DFT results

Cd-substituted GaAs (F-43m, 3.12% Cd occupancy on the Ga site, 6.9×10²⁰ cm⁻³), periodically doped with neutral impurities, r2SCAN cell parameters from before doping, excluding SOC by LAK on r2SCAN geometries (remark: not checked against measurements) => root-mean-square matrix element for hole scattering by dopants, multiplied by the cell volume, at wavevector transfer 0.55 Å⁻¹ and 0.27 eV from the band edge 84 eV Å³